DFT results

Task: estimate the r2SCAN result for an indium-on-zirconium substitution in cubic ZrV₂O₇ (Pa3̄) (1 in 4).
Answer: net spin moment of the cell 1 μB and largest spin moment on one atom 0.065 μB

Task: estimate the PBEsol result for B substituting for C in KC (I41/acd) (1 in 16).
Answer: net spin moment of the cell 1 μB and largest spin moment on one atom 0.165 μB

Task: estimate the PBEsol result for the neutral phosphorus vacancy (site 3 of 5) in Ba₂P₇Br (P2₁/m) (40-atom cell).
Answer: net spin moment of the cell 1 μB and largest spin moment on one atom 0.088 μB

Task: estimate the MS-PBEl result for a titanium-on-scandium substitution in Sc₂Zr₃N₄ (P3̄m1) (1 in 8) (remark: doubtful).
Answer: net spin moment of the cell 1.691 μB

Q: What does PBEsol give for the neutral lithium vacancy in Fr₂LiInCl₆ (Fm3̄m) (40-atom cell) (remark: doubtful: the moment doesn't fit the electron count, so bands are partly filled on this k-mesh)?
A: The net spin moment of the cell is 0.892 μB and the largest spin moment on one atom is 0.048 μB.

Q: What does r2SCAN give for Ag substituting for Fe (site 2 of 6) in MnFe9CoPt (P4mm) (1 in 18) (remark: doubtful)?
A: The net spin moment of the cell is 59.85 μB.

Q: What does TASK give for a gallium-on-zinc substitution in ZnBr₂ (P4₂/nmc) (1 in 8)?
A: The net spin moment of the cell is 1 μB and the largest spin moment on one atom is 0.360 μB.

Task: estimate the TM result for an antimony-on-selenium substitution (5-fold site) in MnSe (Amm2) (1 in 12).
Answer: net spin moment of the cell 0.932 μB and largest spin moment on one atom 4.134 μB

Q: What does PBEsol give for a neutral N vacancy (site 1 of 8) in In7AlN8 (P3m1) (48-atom cell) (remark: doubtful: the moment doesn't fit the electron count, so bands are partly filled on this k-mesh)?
A: The net spin moment of the cell is 0.741 μB and the largest spin moment on one atom is 0.061 μB.

Task: estimate the PBEsol result for Cd substituting for Al in LiHfPtAl (F-43m) (1 in 8) (remark: doubtful: the moment doesn't fit the electron count, so bands are partly filled on this k-mesh).
Answer: net spin moment of the cell 0.812 μB and largest spin moment on one atom 0.055 μB

Task: estimate the r2SCAN result for Bi substituting for Mg in Mg2CuAlSe4 (I-42m) (1 in 8).
Answer: net spin moment of the cell 1 μB and largest spin moment on one atom 0.307 μB

Q: What does LDA give for a lead-on-indium substitution (site 1 of 2) in ScInAlN₃ (P3m1) (1 in 6) (remark: doubtful: the moment doesn't fit the electron count, so bands are partly filled on this k-mesh)?
A: The net spin moment of the cell is 0.875 μB and the largest spin moment on one atom is 0.232 μB.

Q: What does r2SCAN give for a cadmium-on-lithium substitution in FrLiWO₄ (I4̄) (1 in 4)?
A: The net spin moment of the cell is 1 μB and the largest spin moment on one atom is 0.274 μB.

Task: estimate the r2SCAN+rVV10 result for a cobalt-on-tin substitution in chalcopyrite CdSnP₂ (1 in 8).
Answer: net spin moment of the cell 1 μB and largest spin moment on one atom 1.095 μB

Q: What does r2SCAN+D3(BJ) give for a neutral native vanadium interstitial in ScVP₂O₈ (C2/m) (36-atom cell)?
A: The net spin moment of the cell is 11 μB and the largest spin moment on one atom is 2.301 μB.

Task: estimate the vdW-DF-C09 result for the neutral zinc vacancy in MgCdZnO₃ (P4̄m2) (48-atom cell).
Answer: net spin moment of the cell 2 μB and largest spin moment on one atom 0.442 μB

Task: estimate the r2SCAN result for a neutral Mn-on-Na antisite (site 1 of 3) in Na2MnSiSe4 (P-4) (32-atom cell) (remark: doubtful: the moment doesn't fit the electron count, so bands are partly filled on this k-mesh).
Answer: net spin moment of the cell 4.287 μB and largest spin moment on one atom 4.382 μB

Q: What does WC give for a neutral Cl interstitial in LiBaInCl6 (P312) (27-atom cell)?
A: The net spin moment of the cell is 1 μB and the largest spin moment on one atom is 0.501 μB.

Task: estimate the r2SCAN result for a titanium-on-magnesium substitution in zinc blende MgSe (1 in 27).
Answer: net spin moment of the cell 2 μB and largest spin moment on one atom 1.631 μB

Task: estimate the PBEsol result for a neutral manganese-on-bromine antisite in K₄MnBr₆ (R3̄c) (44-atom cell).
Answer: net spin moment of the cell 24 μB and largest spin moment on one atom 4.451 μB

Q: What does B3LYP give for the neutral chromium vacancy (site 3 of 3) in pseudo-hollandite TlCr₅S₈ (28-atom cell) (remark: not the ground state)?
A: The net spin moment of the cell is 24 μB and the largest spin moment on one atom is 2.903 μB.

Q: What does OFR2 give for an arsenic-on-oxygen substitution (3-fold site) in YSeO₃F (P2₁/m) (8.33% As)?
A: The net spin moment of the cell is 1 μB and the largest spin moment on one atom is 0.375 μB.

Task: estimate the PBEsol result for a neutral Sc vacancy (12-fold site) in Mg3Sc4Rh (P4/mmm) (32-atom cell) (remark: doubtful).
Answer: net spin moment of the cell 0.427 μB

Q: What does optB86b-vdW give for a scandium-on-titanium substitution in LiNbO3-type MgTiO₃ (R3c) (1 in 8)?
A: The net spin moment of the cell is 0.984 μB and the largest spin moment on one atom is 0.105 μB.

Q: What does HLE17 give for a selenium-on-phosphorus substitution in a sheet of CaPS₃ (1 in 6)?
A: The net spin moment of the cell is 1 μB.

Q: What does r2SCAN+D3(BJ)-ATM give for an oxygen-on-chlorine substitution (site 3 of 3) in TiN₃Cl₃ (P1̄) (8.33% O)?
A: The net spin moment of the cell is 1 μB and the largest spin moment on one atom is 0.486 μB.

Q: What does r2SCAN give for a platinum-on-manganese substitution in MnGa₄ (Im3̄m) (1 in 8) (remark: doubtful)?
A: The net spin moment of the cell is 1.72 μB.

Task: estimate the LDA result for a neutral Mo-on-Se antisite (site 3 of 4) in a sheet of WMo3Se4Te4 (72-atom cell).
Answer: net spin moment of the cell 2 μB and largest spin moment on one atom 1.436 μB

Q: What does r2SCAN+D3(BJ)-ATM give for the neutral tin vacancy in CaCu₃Sn₄O₁₂ (Im3̄) (40-atom cell)?
A: The net spin moment of the cell is 2 μB and the largest spin moment on one atom is 0.243 μB.

Q: What does OFR2 give for an antimony-on-magnesium substitution in wurtz-stannite MgCu₂SiS₄ (1 in 4)?
A: The net spin moment of the cell is 0.996 μB and the largest spin moment on one atom is 0.295 μB.

Q: What does HLE17 give for the neutral nitrogen vacancy (next to 3 In, 2 Sc and 1 Y) in YScIn₂N₄ (P2/m) (32-atom cell) (remark: doubtful)?
A: The net spin moment of the cell is 0.372 μB and the largest spin moment on one atom is 0.038 μB.

Task: estimate the r2SCAN result for a neutral B vacancy (site 2 of 2) in Ca4LuB3O10 (Cm) (36-atom cell).
Answer: net spin moment of the cell 1 μB and largest spin moment on one atom 0.456 μB